Calculated properties

Ta at the Σ5 (210)[001] symmetric tilt grain boundary in fcc Cu, substituting for Cu 2.6 Å from the boundary plane, one solute atom per 0.86 nm² / r²SCAN (remark: this method missed its lab check) / segregation energy from a substitutional site in bulk Cu (negative if bound) -0.24 eV